DFT results

We ran r²SCAN on Ga4 La2 Pd3 Sn1 in P-4m2 and found that its density of states within about 0.4 eV of the Fermi energy is 0.511 states/eV per atom.
When a substitutional Ga impurity at the Zn site (Ga<sub>Zn</sub>) (site 2 of 2) in Pt4 Ta1 Zn3 in P4/mmm (8.33% Ga doping) is calculated with HSE06, the density of states within about 0.4 eV of the Fermi energy is 0.257 states/eV per atom.
When C4 Hf3 W1 in C2/m is calculated with r²SCAN, the density of states within about 0.4 eV of the Fermi energy is 0.200 states/eV per atom.
When a neutral C vacancy (V<sub>C</sub>) in C3 Nb5 Ti1 in R3 (calculated in a cell of 36 atoms) is calculated with HSE12, the density of states within about 0.4 eV of the Fermi energy is 0.316 states/eV per atom.